Calculated properties

[r²SCAN] silicon(IV) oxide (P6422), -2.4% biaxial strain in the (0001) plane, other dimensions held: strain energy per atom = 14.92 meV atom⁻¹, mean biaxial stress (tension positive) = -7.504 GPa
[LDA] zirconium silicon telluride (P4/nmm) (remark: doubtful): electronic DOS in a window of about ±0.2 eV centered on the Fermi energy = 0.101 states/eV per atom